Simulation summary

| formula | case | theory | remark | charge state stable throughout the band gap of amorphous InGaZnO4 [e] |
|---|---|---|---|---|
| near-interface oxygen vacancy with H and F added to it in the a-SiO2/a-InGaZnO4 stack (model 2) | 2.3 Å from interface 1 on the amorphous InGaZnO4 side | HISS | one site in one model; shallow levels aren't counted | 2 |